Li2Ba2SrCaSi2N6 (No. 9) / DFT (r2SCAN) / E_f: -1.11 eV atom⁻¹